Compound & Symmetry & Functional & Bulk modulus B [GPa] \\
\hline
UAsP & P4/nmm & r2SCAN & 89 \\
Heusler SnMnRh2 & - & r2SCAN & 187 \\
Ni6LaSi4 & P-6m2 & r2SCAN & 175 \\
YbOBr & P4/nmm & r²SCAN+rVV10 & 43 \\